Simulation summary

PET-OMat-S (machine-learned potential) gives MgZnO2 in P3m1, trigonal (+0.75% uniaxial strain along [0001]) an energy relative to the unstrained cell of 0.262 meV/atom and a uniaxial stress, positive in tension of 0.936 GPa.

PET-OMAD-S (machine-learned potential) predicts that SnSiO4 in Pc, monoclinic (+1.5% biaxial strain in the (001) plane) has an energy relative to the unstrained cell of 0.635 meV/atom and a mean in-plane stress, positive in tension of 0.399 GPa.

MACE-MPA-0 (machine-learned potential) gives Hf2VN3 in P2/m, monoclinic (-1.2% biaxial strain in the (001) plane) an energy relative to the unstrained cell of 3.956 meV/atom and a mean in-plane stress, positive in tension of -4.861 GPa.

PET-OMat-S (machine-learned potential) gives wurtzite gallium mononitride in P63mc, hexagonal (-2% uniaxial strain along [1-100]) an energy relative to the unstrained cell of 4.421 meV/atom and a uniaxial stress, positive in tension of -5.913 GPa.

rigid-ion Morse (force field) gives tetragonal strontium zirconium trioxide (-2% uniaxial strain along [110]) an energy relative to the unstrained cell of 5.774 meV/atom and a uniaxial stress, positive in tension of -6.703 GPa.

RPBE predicts that an isolated sheet of HfSeTe (+1.2% biaxial strain in its plane) has an energy relative to the unstrained cell of 2.697 meV/atom and a mean in-plane stress, positive in tension of 0.805 N/m.

PET-OMAD-S (machine-learned potential) gives baddeleyite-type hafnium(IV) oxide (-1% uniaxial strain along [010]) an energy relative to the unstrained cell of 0.907 meV/atom and a uniaxial stress, positive in tension of -2.495 GPa.

PBE+D3 predicts that Bi3SbSeTe5 in Cm (+2% biaxial strain in the (100) plane, other dimensions held) has an energy relative to the unstrained cell of 7.710 meV/atom and a mean in-plane stress, positive in tension of 1.759 GPa.

DFT-PBEsol gives β-NaFeO2-type magnesium silicon nitride (+2.4% biaxial strain in the (010) plane, other dimensions held) an energy relative to the unstrained cell of 14.41 meV/atom and a mean in-plane stress, positive in tension of 8.670 GPa.

Tersoff (force field) gives wurtzite BeO in P63mc (-1% biaxial strain in the (0001) plane) an energy relative to the unstrained cell of 2.581 meV/atom and a mean in-plane stress, positive in tension of -5.670 GPa.

DFT-PBE gives GaAlO3 in R32, rhombohedral (-2.4% biaxial strain in the (10-10) plane) an energy relative to the unstrained cell of 14.47 meV/atom and a mean in-plane stress, positive in tension of -10.21 GPa.

Vashishta (force field) gives 3C-carborundum in F-43m, cubic (+3% biaxial strain in the (110) plane, other dimensions held) an energy relative to the unstrained cell of 28.33 meV/atom and a mean in-plane stress, positive in tension of 13.46 GPa.

SevenNet-0 (machine-learned potential) predicts that Pb2FeNbO6 in P4/mmm (-1% biaxial strain in the (100) plane) has an energy relative to the unstrained cell of 2.255 meV/atom and a mean in-plane stress, positive in tension of -2.748 GPa.

rigid-ion Morse (force field) gives Ba2TiSnO6 in Amm2, orthorhombic (+1.6% uniaxial strain along [100]) (remark: doubtful) an energy relative to the unstrained cell of 1.840 meV/atom and a uniaxial stress, positive in tension of 2.680 GPa.

CHGNet 0.3.0+D3(BJ) (machine-learned potential) predicts that cubic Sr2ZnMoO6 (-2% uniaxial strain along [001]) has an energy relative to the unstrained cell of 1.995 meV/atom and a uniaxial stress, positive in tension of -2.525 GPa.

PBE+D2 gives ScAlN2 in P4/mmm (+1.6% biaxial strain in the (100) plane) an energy relative to the unstrained cell of 7.768 meV/atom and a mean in-plane stress, positive in tension of 7.752 GPa.

DFT-PBE gives Cd4Se2STe in Pmm2, orthorhombic (+1.5% uniaxial strain along [100]) an energy relative to the unstrained cell of 0.772 meV/atom and a uniaxial stress, positive in tension of 0.631 GPa.

SevenNet-l3i5 (machine-learned potential) gives BaSr2Ru3O9 in Cmmm, orthorhombic (-3% biaxial strain in the (100) plane) an energy relative to the unstrained cell of 17.39 meV/atom and a mean in-plane stress, positive in tension of -6.838 GPa.

CHGNet 0.3.0 (machine-learned potential) gives W2NbCrN4 in P3m1 (+1% biaxial strain in the (0001) plane) an energy relative to the unstrained cell of 2.655 meV/atom and a mean in-plane stress, positive in tension of 4.044 GPa.

DFT-PBEsol predicts that theta-Al2O3 in C2/m (+0.5% uniaxial strain along [010]) has an energy relative to the unstrained cell of 0.246 meV/atom and a uniaxial stress, positive in tension of 1.664 GPa.

Stillinger-Weber (force field) predicts that an isolated sheet of WMoSe4 (-1.6% biaxial strain in its plane) has an energy relative to the unstrained cell of 7.582 meV/atom and a mean in-plane stress, positive in tension of -2.489 N/m.

DFT-PBEsol gives Mg3ZnS3Se in Pmm2 (-2% biaxial strain in the (001) plane) an energy relative to the unstrained cell of 3.324 meV/atom and a mean in-plane stress, positive in tension of -1.180 GPa.

MACE-MPA-0+D3(BJ) (machine-learned potential) gives NbVO5 in Pnma, orthorhombic (+3.6% biaxial strain in the (001) plane, other dimensions held) an energy relative to the unstrained cell of 32.77 meV/atom and a mean in-plane stress, positive in tension of 8.085 GPa.

DFT-PBE predicts that Ba3ZrTi2O9 in Cmmm (+1.5% uniaxial strain along [100]) has an energy relative to the unstrained cell of 2.216 meV/atom and a uniaxial stress, positive in tension of 3.650 GPa.

MACE-MPA-0 (machine-learned potential) predicts that YbSi in Cmcm, orthorhombic (+1.6% uniaxial strain along [100], other dimensions held) has an energy relative to the unstrained cell of 1.665 meV/atom and a uniaxial stress, positive in tension of 1.452 GPa.

SevenNet-0 (machine-learned potential) gives Hf3V2N5 in R-3m (+3% biaxial strain in the (0001) plane, other dimensions held) an energy relative to the unstrained cell of 32.19 meV/atom and a mean in-plane stress, positive in tension of 15.95 GPa.

rigid-ion Morse (force field) predicts that Sr4Ti3O10 in I4/mmm (+1.6% uniaxial strain along [100], other dimensions held) has an energy relative to the unstrained cell of 2.158 meV/atom and a uniaxial stress, positive in tension of 3.274 GPa.

PET-OMAD-S (machine-learned potential) predicts that ZrTiN2 in P3m1, trigonal (+0.5% biaxial strain in the (0001) plane) has an energy relative to the unstrained cell of 0.639 meV/atom and a mean in-plane stress, positive in tension of 1.913 GPa.

PET-MAD-S 1.6 (machine-learned potential) gives ZrTiSe4 in I-4m2 (+3% uniaxial strain along [100]) an energy relative to the unstrained cell of 11.16 meV/atom and a uniaxial stress, positive in tension of 4.656 GPa.

DFT-PBEsol predicts that K3Cl2Br in I4/mmm, tetragonal (+3% uniaxial strain along [110], other dimensions held) has an energy relative to the unstrained cell of 2.900 meV/atom and a uniaxial stress, positive in tension of 0.978 GPa.

PET-OMAD-S (machine-learned potential) gives Ba2LaNbS6 in C2/m, monoclinic (+0.8% biaxial strain in the (001) plane) an energy relative to the unstrained cell of 0.450 meV/atom and a mean in-plane stress, positive in tension of 0.334 GPa.

MACE-MPA-0 (machine-learned potential) predicts that SrAl2ZrO6 in Imm2 (-0.8% biaxial strain in the (001) plane) has an energy relative to the unstrained cell of 1.364 meV/atom and a mean in-plane stress, positive in tension of -2.602 GPa.